[rev-vdW-DF2//r2SCAN+rVV10] bare Cu(111), reaction TiI4 → TiI3* + I* at a full inhibitor layer of butanethiol (bound by BuSH → C4H9S* + ½ H2; 6.1 per nm²), less one molecule per cell,, 1.48 nm² cell (remark: not checked against measurements; includes a rearrangement of the surface; other bonds change too; the inhibitors move aside, over an unknown barrier): energy of the adsorbed products relative to the separated reactants = -0.05 eV